## trigonal Mg$_{2}$Ti$_{4}$CN in P$\bar{3}$m1, no. 164
SOGGA results
remark: doubtful: it includes the strain energy of another functional's geometry
E$_{f}$: -0.77 eV/atom

## orthorhombic YFBr$_{2}$ in Immm, no. 71, nanosheet, 1 monolayer
HSEsol results
theoretical energy band gap: 4.95 eV

## Au12Ge in Im-3
DFT (PBEsol) results
near-Fermi-level density of states (DOS, window half-width ≈ 0.4 eV): 0.335 states/eV per atom

## rhombohedral BaIrZnIn in R3m, no. 160, Cd$_\text{Zn}$, substituted fraction x = 1/8
optB88-vdW results
near-Fermi-level density of states (DOS, window half-width ≈ 0.4 eV): 0.587 states/eV per atom

## monoclinic Mg$_{2}$Cd$_{2}$S$_{2}$TeSe in Pm, no. 6
DFT (r2SCAN) results
bulk modulus K: 52 GPa

## orthorhombic CdHgSSe in Pmn2$_{1}$, no. 31, (100) slab, d$_{slab}$ = 6.3 Å
BEEF-vdW results
theoretical smallest valence-to-conduction band gap at the same k-point: 1.489 eV

## TlAlI4 in P21/c, neutral Cu interstitial, 24-atom cell
DFT (r2SCAN) results
M$_{tot}$ per cell: 1 Bohr magnetons
maximum local spin moment: 0.122 Bohr magnetons

## tetragonal CoSn$_{2}$ in I4/mcm, no. 140
r²SCAN+rVV10 results
near-Fermi-level density of states (DOS, window half-width ≈ 0.2 eV): 0.438 states/eV per atom

## monoclinic GeSi$_{5}$ in P2$_{1}$/m, no. 11, (010) slab, d$_{slab}$ = 3.9 Å, hydrogen termination
hybrid DFT (HSE06) results
electron affinity (EA): 2.63 eV

## BaSrCdPBi in Cmc21, (110) surface, 13.3 Å film
PBEsol+D3 results
ionization potential: 2.77 eV

## monoclinic Sc$_{2}$ZrTi$_{3}$Nb$_{2}$C$_{8}$ in C2/m, no. 12
DFT (PBEsol) results
atomic volume: 11.0 Å³ per atom

## tetragonal CaRh$_{2}$Ge$_{2}$ in P4/nmm, no. 129
AM05 results
near-Fermi-level density of states (DOS, window half-width ≈ 0.4 eV): 0.477 states/eV per atom